First-principles data

- amorphous InGaZnO4 of low density (5.24 g/cm³), O atom (bonded to 1 In, 1 Ga and 1 Zn; 3.56 Å from the defect) at an O vacancy (charge 0; the missing O was bonded to 1 Ga and 3 Zn; nearest metals Ga at 1.6 Å, Zn at 1.7 Å, Zn at 2.5 Å, Zn at 2.6 Å and Zn at 3.7 Å): LAK on r²SCAN geometries (remark: such values missed their lab check; a learned potential made the glass) electric quadrupole coupling constant C_Q of the O-17 nucleus 4.42 MHz